{"compound": "Cl-terminated Si(001)-(2×1)", "system": "reaction GeH4(g) + Cl* → H* + GeH3Cl(g) (exchange with a surface group; the two bonds swap partners) at a surface Ge atom next to Si, surface cell area 2.36 nm²", "method": "r2SCAN+rVV10", "change in activation energy on including ZPE, with the adsorbed state as the initial state [eV]": -0.01, "zero-point energy correction to the transition-state energy relative to the separated reactants [eV]": 0.01, "zero-point correction to E_ads before reaction [eV]": 0.02, "zero-point energy correction to the reaction energy from the separated reactants to the separated products [eV]": 0.03}